## CaYRh2Zn (Imm2), (101) surface, ending in Y over 2 Rh and, on the other side, ending in Zn over Ca
DFT-r2SCAN results
mean surface energy: 1.33 J/m²
mean tensile surface stress averaged over directions: 1.8 N/m

## ThAu2 (0001) (P6/mmm), terminated by a half-occupied layer of Au, with Th beneath
DFT-r2SCAN results
outer atoms move out from slab middle (Au): -0.20 Å

## 2H β-CuSCN (21-30), CuSCN-terminated, with CuSCN beneath
DFT-r2SCAN results
tensile surface stress averaged over directions: -0.3 N/m

## HfZrO4 (Pc), Y dopant on a Hf site paired with an Y dopant on a Hf site, an ordered alloy
DFT-r2SCAN results
transition level above valence band (0/-2): 0.11 eV

## Ba4RhO6 (10-11) (R-3c), terminated by a half-occupied layer of Ba, with 2 O beneath, from the bulk band edges
DFT-r2SCAN results
remark: The ionisation energy lies outside the usual range, so it may be wrong
ionization energy: 4.0 eV

## Zn2Ti3O8 (C2/m)
DFT-r2SCAN results
nearest neighbours (Ti–O): 1.90 Å
nearest neighbours (Zn–O): 1.95 Å

## AgInS2 (Pna21), Ag vacancy, in the growth that favours it most
r²SCAN with HSE06 band edges results
formation energy with Fermi level at valence band top (charge +1): 1.60 eV
formation energy with Fermi level at valence band top (charge 0): 1.34 eV
formation energy with Fermi level at valence band top (charge -1): 1.43 eV

## Cs2Ac2ZrSe6 (C2/m), Tm dopant on an Ac site
r²SCAN+rVV10 with HSE06 band edges results
unpaired electrons outside 4f shells (charge +2): 0.00
unpaired electrons outside 4f shells (charge +1): 1
unpaired electrons outside 4f shells (charge 0): 0.00

## CaBi2O4 (C2/c), Ca on Bi's site, site 8f at 0.08 0.26 0.99
r²SCAN with HSE06 band edges results
transition level above valence band (0/-1): 0.95 eV
transition level below conduction band (0/-1): 2.71 eV

## Rb2AgAs3Se6 (P21/c), Ba on Rb's site, site 4e at 0.28 0.63 0.61
r²SCAN+rVV10 with HSE06 band edges results
remark: further charges may be stable
unpaired electrons (charge +1): 0.00
unpaired electrons (charge 0): 1

## LiTlS (P4/nmm), interstitial H
DD-RSH-CAM results
remark: further charges may be stable
transition level above valence band (+1/-1): 1.69 eV
transition level below conduction band (+1/-1): 0.04 eV

## C4H12N2O10P2V2 (P21/c), (001) surface, ending in half a plane of H over 2 H and VO
r²SCAN+U+rVV10 results
surface energy: 0.7 J/m2